First-principles data

film of cubic FeCo(110) on cubic SrTiO₃(110) by r2SCAN+rVV10 => shortest distance across 2.07 Å, interface dipole 1.15 eV
film of scheelite CaWO₄(001) on SiO₂(001) [P4₃2₁2] by r2SCAN+rVV10 => shortest distance across 1.62 Å
film of L12 HfIr₃(100) on cubic ZnS(100), fit 2 by r2SCAN+rVV10 => shortest distance across 2.40 Å, interface dipole -1.51 eV
film of rhombohedral Ni₃C(10-14) on cubic Si(110) by r2SCAN+rVV10 => shortest distance across 2.21 Å, interface dipole -0.737 eV
film of C15 NdMg₂(111) on trigonal CaMg₂N₂(0001) by r2SCAN+rVV10 => shortest distance across 2.29 Å, interface dipole 1.13 eV
film of orthorhombic Pd₂B(101) on tetragonal BaCu₂O₂(100) by r2SCAN+rVV10 => shortest distance across 1.99 Å, interface dipole 1.75 eV
film of tetragonal Pd₄Se(110) on tetragonal SnO₂(101), fit 2 by r2SCAN+rVV10 => shortest distance across 2.11 Å, interface dipole -1.41 eV
film of body-centered tetragonal In(110) on hexagonal GaN(11-20), fit 2 by r2SCAN+rVV10 => shortest distance across 2.20 Å, interface dipole -0.322 eV
I4/mmm In(001) on I-42d CuAlS2(110), fit 2 by r2SCAN+rVV10 => shortest distance across 2.68 Å, interface dipole -0.938 eV
film of orthorhombic TiSi(210) on orthorhombic AlGaN₂(110) [wurtzite (10-10)], fit 2 by r2SCAN+rVV10 => shortest distance across 1.83 Å, interface dipole 0.275 eV
film of CsCl-type SmRh(100) on cubic Si(100) by r2SCAN+rVV10 => shortest distance across 2.25 Å, interface dipole -0.688 eV
film of D03 LaMg₃(110) on tetragonal MgF₂(110) by r2SCAN+rVV10 => shortest distance across 2.06 Å, interface dipole -0.180 eV
film of trigonal MgCl₂(0001) on SiO₂(101) [P4₁2₁2] by r2SCAN+rVV10 => shortest distance across 1.83 Å, interface dipole -3.67 eV
film of fcc Pt(100) on NaCl-type LiH(100) by r2SCAN+rVV10 => shortest distance across 1.66 Å, interface dipole 4.14 eV
film of bcc Mo(110) on cubic CaF₂(110), fit 2 by r2SCAN+rVV10 => shortest distance across 2.17 Å, interface dipole 2.15 eV
Fd-3m TiW(111) [bcc (111)] on P-6m2 InSe(0001) by r2SCAN+rVV10 => shortest distance across 2.47 Å, interface dipole -1.75 eV
film of L21 Co₂FeAl(100) on cubic BaSnO₃(100) by r2SCAN+rVV10 => shortest distance across 1.97 Å, interface dipole 0.201 eV
Fm-3m Al(100) on P-43n Ag3PO4(100), fit 4 by r2SCAN+rVV10 => shortest distance across 1.80 Å, interface dipole -0.816 eV
film of rutile RuO₂(110) on cubic CaO(100), fit 2 by r2SCAN+rVV10 => shortest distance across 2.36 Å, interface dipole 1.37 eV
film of monoclinic NbAs₂(001) on trigonal CaO₂H₂(0001) by r2SCAN+rVV10 => shortest distance across 1.92 Å, interface dipole 3.41 eV
film of α-Al(100) on monoclinic Al₂O₃(100) by r2SCAN+rVV10 => shortest distance across 2.98 Å, interface dipole 0.778 eV
film of rhombohedral LaAlO₃(01-12) on rhombohedral RbLaO₂(10-14) by r2SCAN+rVV10 => shortest distance across 2.31 Å
film of hexagonal Ni₃N(0001) on tetragonal SnO₂(100), fit 2 by r2SCAN+rVV10 => shortest distance across 1.85 Å, interface dipole -1.03 eV
film of cubic GaAs(110) on orthorhombic Au₂O₃(110) by r2SCAN+rVV10 => shortest distance across 1.82 Å